Calculated properties

With MACE-MPA-0 (machine-learned potential), we obtain for AlNi₄U [F4̄3m] (under biaxial strain of +1% in the (001) plane) an energy relative to the unstrained cell of 1.449 meV/atom and a mean in-plane stress, positive in tension of 1.674 GPa.

Calculations on ZrMo2 [Fd-3m] (on the lattice of ZrCo2) with r2SCAN meta-GGA yield a bulk modulus of 548 GPa. Experiment gives unstrained ZrMo2 (C15 Laves, Fd-3m) a bulk modulus of 200.4 GPa (polycrystal, sample with 5% Mo, corrected for porosity, ultrasonic pulse-echo).

Calculations on BeAg2SnS4 [I-42m] with PET-MAD-S 1.6 (machine-learned potential) yield a volume of 21.2 Å³ per atom.

With SCAN, we obtain for IrSbTe [P2₁/c] (remark: doubtful: it includes the strain energy of another functional's geometry) an energy of formation of -0.50 eV per atom.

With WC, we obtain for Ga₂Al₂N₂PAs [Pm] (remark: doubtful: it includes the strain energy of another functional's geometry) an energy relative to the Cm order of 1.349 meV/atom.

With mBEEF, we obtain for Pr2Ti2O5S2 [I4/mmm] a net moment of 0.36 μB per atom.

With r2SCAN meta-GGA, we obtain for Cu₃CoTi₄ [I4mm] (under biaxial strain of +1.6% in the (001) plane) a lattice constant a of 4.379 Å, a lattice constant c of 11.68 Å, a density of 6.542 g/cm³, a mean distance to the nearest neighbour of 2.541 Å, a shortest distance from Co to its first shell of neighbours of 2.515 Å and a longest distance from Co to its first shell of neighbours of 3.101 Å.

With r2SCAN meta-GGA, we obtain for Ga6AsP5 [R3] a volume of 20.6 Å³ per atom.

With mTASK, we obtain for CsCl-type InPd (under biaxial strain of -3% in the (111) plane) a density of states within about 0.2 eV of the Fermi level of 0.286 states/eV per atom and a mean Fermi velocity of 12.32 10⁵ m/s.

Calculations on MnSrTeO₆ [P312] with SevenNet-l3i5 (machine-learned potential) yield a shear modulus (Hill average) of 41.66 GPa, a Young's modulus (Hill average) of 108.0 GPa, an elastic constant C11 of 194.3 GPa, an elastic constant C12 of 88.48 GPa, an elastic constant C13 of 45.71 GPa and an elastic constant C33 of 103.1 GPa.

Calculations on Fe₅Pt₆Co [Cmmm] (external pressure of 7.5 GPa) with DFT (PBEsol) yield a density of states within about 0.4 eV of the Fermi level of 0.839 states/eV per atom, a spin polarisation near the Fermi level of -32.46 % and a largest spin moment on one atom of 2.871 μB.

With HSE06 hybrid DFT, we obtain for Pd₂Mo₂GeSi [Pmc2₁] an energy of formation of -0.31 eV per atom.